DFT results

[DFT (PBEsol)] TaN in P-6m2, WC structure, under uniaxial compressive stress along [2-1-10] (remark: past the first instability in r2SCAN): true compressive stress (at 22% compressive strain) = 276.9 GPa, true compressive stress (at 22.7% compressive strain) = 281.0 GPa, true compressive stress (at 23.3% compressive strain) = 280.5 GPa, true compressive stress (at 24% compressive strain) = 269.2 GPa
[r2SCAN meta-GGA] NiAl in Pm-3m, compression ∥ [100], all other σ_ij = 0: true compressive stress (at 0.8% compressive strain) = 1.00 GPa, true compressive stress (at 2% compressive strain) = 2.71 GPa, true compressive stress (at 4% compressive strain) = 5.97 GPa, true compressive stress (at 6% compressive strain) = 9.92 GPa, true compressive stress (at 8% compressive strain) = 14.7 GPa, true compressive stress (at 10% compressive strain) = 20.8 GPa